Q: What does r²SCAN give for WRu (Pm-3m, no. 221)?
A: The magnetic moment is 0.57 μB/atom.

Q: What does MS-B86bl give for Ni7Mg (Fm-3m) (+1% biaxial strain in the (001) plane) (remark: doubtful)?
A: The magnetic moment is 0.50 μB/atom.

Task: estimate the r²SCAN result for TeSO<sub>4</sub> (C2/c, no. 15) (under an applied pressure of 4 GPa).
Answer: theoretical band gap 2.82 eV

Task: estimate the r²SCAN result for Hf<sub>3</sub>VNi<sub>4</sub> (P4/mmm, no. 123) (remark: doubtful).
Answer: volume 14.9 Å³/atom

Task: estimate the r²SCAN result for ordered Sc<sub>0.25</sub>In<sub>0.75</sub>N (P-43m, no. 215).
Answer: theoretical band gap 1.43 eV

Task: estimate the r²SCAN result for MoGe<sub>2</sub> (Pnma, no. 62).
Answer: formation energy -0.14 eV/atom

Task: estimate the GGA-PBEsol result for Li<sub>2</sub>LaYS<sub>4</sub> (I-4m2, no. 119).
Answer: formation energy -1.87 eV/atom

Task: estimate the AK13 result for Cd<sub>3</sub>ZnS<sub>2</sub>Te<sub>2</sub> (P3m1, no. 156).
Answer: hole mass (harmonic mean over directions) 0.473 m_e